DFT results

With SOGGA11, we obtain for Pb2Hg2SSe3 (space group P3m1, No. 156) a volume of 37 Å³/atom.

Calculations on AgCu (space group P4/mmm) (-2% uniaxial strain along [100]) with r2SCAN meta-GGA yield a lattice constant c of 3.743 Å, a density of 9.900 g/cm³, a mean distance to the nearest neighbour of 2.710 Å, a shortest distance from Cu to its first shell of neighbours of 2.710 Å, a longest distance from Cu to its first shell of neighbours of 2.790 Å and a mean transverse strain of 0.843 %. When unstrained AgCu (amorphous) is measured, the density is 9.75 g/cm³ (metallic glass).

With DFT (PBEsol), we obtain for ZnNi3Hf4 (space group P4/mmm, No. 123) a density of states within about 0.2 eV of the Fermi level of 0.768 states/eV per atom, a shear modulus (Hill average) of 45.90 GPa, a Young's modulus (Hill average) of 125.2 GPa, an elastic constant C11 of 212.2 GPa, an elastic constant C12 of 123.8 GPa and an elastic constant C13 of 127.5 GPa.

With SevenNet-l3i5 (machine-learned potential), we obtain for CoNbSi (space group F-43m, No. 216) a formation energy of -0.5 eV/atom.

With DFT (PBEsol), we obtain for Ni3Pt4Co2 (space group C2/m, No. 12) a magnetic moment of 0.8 μB/atom.

Calculations on TlSnAgS3 (space group Cmcm, No. 63) ((001) plane strained biaxially by +1.6%) with r2SCAN meta-GGA yield a longest distance from Sn to its first shell of neighbours of 3.055 Å and a strain normal to the (001) plane of -0.929 %.

Calculations on PdMn2Hf3 (space group P4/mmm, No. 123) with SevenNet-0 (machine-learned potential) yield a shear modulus (Hill average) of 36.10 GPa, a Young's modulus (Hill average) of 100.7 GPa, an elastic constant C11 of 221.2 GPa, an elastic constant C12 of 147.5 GPa, an elastic constant C13 of 120.4 GPa and an elastic constant C33 of 210.9 GPa.

Calculations on Al8P5As3 (space group Amm2, No. 38) (in the Al8P5Sb3 lattice) with DFT-LDA yield a hole mass (harmonic mean over directions) of 0.287 m_e.